Simulation summary

* a-GaZnO (Ga:Zn = 1:5), Zn atom (bonded to 4 O; 3.20 Å from the defect) at an O vacancy (charge +2; the missing O was bonded to 1 Ga and 2 Zn; nearest metals Zn at 2.0 Å, Ga at 2.0 Å, Zn at 2.5 Å, Zn at 3.2 Å and Ga at 3.2 Å): r²SCAN (remark: not checked against measurements; a learned potential made the glass; without the cell's charged background, about 0.2 eV higher per unit of positive charge; with the core hole its sign may differ) initial-state Zn 1s binding-energy shift (relative to its element's mean in the defect-free film) 0.01 eV, initial-state Zn 1s binding-energy shift (relative to the same atom without the defect) 0.29 eV